| formula | space group | system | method | result |
|---|---|---|---|---|
| trigonal ordered Ba<sub>0.25</sub>Ca<sub>0.75</sub>Se | #164 | - | r2SCAN | magnetization M 0.0 Bohr magnetons per atom |
| Na2BeP | P4/nmm | - | r2SCAN | mass density 1.74 g/cm3; cohesive energy 2.70 eV per atom; density of states at the Fermi level 0.177 per eV per atom |
| trigonal ScNiAsO<sub>6</sub> | #149 | compare: mixture | PBE against the same mixture | formation energy from competing phases (GGA-PBE) -66 meV atom⁻¹ |
| monoclinic Tc<sub>2</sub>Os<sub>2</sub>Sr<sub>3</sub>O<sub>12</sub> | #5 | - | r2SCAN | magnetovolume expansion 1.03 %; magnetic deformation parameter (Σ<sub>M</sub>) 0.31 % |
| trigonal YLi<sub>3</sub>Sb<sub>2</sub> | #164 | spin polarization neglected | r2SCAN | modulus of rigidity 36.4 GPa; Young modulus 86.5 GPa |
| RbGaSi3As4 | Cm | - | r2SCAN | modulus of rigidity 21 GPa; Young modulus 52 GPa |
| triclinic V<sub>3</sub>KO<sub>6</sub> | #1 | - | r²SCAN+U | volume 14 Å³/atom |
| Co5Pd | P4/mmm | - | r2SCAN | largest atomic magnetic moment 2.10 Bohr magnetons; net magnetization 1.66 T; absolute DOS spin polarization at E<sub>F</sub> 71 %; energy of the lowest non-ferromagnetic order relative to the ferromagnetic state 15 meV per magnetic atom |